We ran r²SCAN+rVV10 on Li substituting for Sc in wolframite-type ScNbO4 [P2/c] (1 in 8) and found that its energy of substitution is 9.53 eV. We ran DFT-r2SCAN on Pd substituting for Ni (13-fold site) in Ni8N [Fm-3m] (1 in 32) and found that its energy of substitution is 0.51 eV. When substitutional Hf (site 1 of 2) in titanium [No. 12] (substitution level 1/36) is calculated with DFT-HSE06, the energy of substitution is 0.25 eV. When substitutional Sn on the Al site (site 1 of 2) in Ga2AlAs3 [No. 146] (substitution level 1/8) is calculated with MACE-MPA-0 (machine-learned potential), the energy of substitution is 0.96 eV. We ran r²SCAN+D3(BJ)+SOC on substitutional Ge on the P site in Ga3AlP2Sb2 [No. 5] (substitution level 1/8) (remark: doubtful: it includes the strain energy of another functional's geometry) and found that its energy of substitution is 1.47 eV. When substitutional Ti on the Sc site (site 2 of 3) in Sc3InAl2N6 [No. 6] (substitution level 1/6) is calculated with DFT-PBEsol, the energy of substitution is 0.99 eV. We ran DFT-PBEsol on substitutional Ag on the Cu site in Mg4CuO5 [No. 139] (substitution level 1/5) (remark: doubtful) and found that its energy of substitution is 1.33 eV. When substitutional Al on the Bi site in rhombohedral bismuth selenide (substitution level 1/14) is calculated with DFT-HSE06 (remark: doubtful: it includes the strain energy of another functional's geometry), the energy of substitution is -1.02 eV. When Sc substituting for Zr in Hf2ZrC2 [R-3m] (1 in 7) is calculated with DFT-HSE06, the energy of substitution is 0.76 eV. When Bi substituting for Te (site 2 of 2) in Pt3SSe3Te2 [Cm] (1 in 12) is calculated with SevenNet-0 (machine-learned potential) (remark: doubtful: it includes the strain energy of another functional's geometry), the energy of substitution is 0.18 eV. We ran optB88-vdW on substitutional Li on the Mo site in MAX-phase Mo2GaC (substitution level 1/16) (remark: doubtful: it includes the strain energy of another functional's geometry) and found that its energy of substitution is -0.35 eV. We ran r²SCAN+rVV10 on Ni substituting for Pd in PdAl [P213] (1 in 16) and found that its energy of substitution is 0.78 eV. When substitutional In on the Zr site in monoclinic zirconia (substitution level 1/16) is calculated with DFT (LDA) (remark: doubtful: it includes the strain energy of another functional's geometry), the energy of substitution is 8.30 eV. We ran DFT-PBEsol on substitutional Ge on the Pb site (next to 2 S and 4 Se) in ordered PbS0.2Se0.8 [No. 87] (substitution level 1/15) and found that its energy of substitution is 0.80 eV. When substitutional Nb on the Mo site (site 1 of 3) in ordered W0.125Mo0.875 [No. 166] (substitution level 1/28) is calculated with DFT-r2SCAN, the energy of substitution is -0.40 eV. When substitutional Ru on the Pd site in hexagonal palladium monotelluride (substitution level 1/16) is calculated with PET-OMat-S (machine-learned potential), the energy of substitution is 0.80 eV. When substitutional Si on the S site (site 1 of 3) in wurtzite-stannite copper zinc germanium sulfide [No. 31] (substitution level 1/16) is calculated with DFT-PBEsol, the energy of substitution is 2.43 eV. We ran DFT-HSE06 on substitutional Fe on the Cu site in BaYCuNiO5 [No. 99] (substitution level 1/4) (remark: doubtful: it includes the strain energy of another functional's geometry) and found that its energy of substitution is -8.56 eV. We ran r²SCAN+SOC on Rh substituting for Ta in D022 TaPd3 [I4/mmm] (1 in 9) (remark: doubtful: it includes the strain energy of another functional's geometry) and found that its energy of substitution is 1.86 eV. When substitutional Se on the O site (3-fold site) in HfNb3O6 [No. 148] (substitution level 1/24) is calculated with r²SCAN+D3(BJ), the energy of substitution is 4.65 eV. We ran SevenNet-l3i5 (machine-learned potential) on substitutional N on the O site in CsK4CuO2Se [No. 123] (substitution level 1/8) and found that its energy of substitution is 4.29 eV. We ran DFT-HSE06 on substitutional Al on the In site (site 3 of 3) in ordered In0.875Ga0.125As [No. 119] (substitution level 1/14) (remark: doubtful: it includes the strain energy of another functional's geometry) and found that its energy of substitution is -0.61 eV. We ran DFT-r2SCAN on substitutional Sn on the In site (10-fold site) in BaLa3In2 [No. 26] (substitution level 1/8) and found that its energy of substitution is -0.64 eV. When substitutional As on the Se site in ordered ZnS0.75Se0.25 [No. 186] (substitution level 1/6) is calculated with DFT-PBEsol, the energy of substitution is 1.92 eV.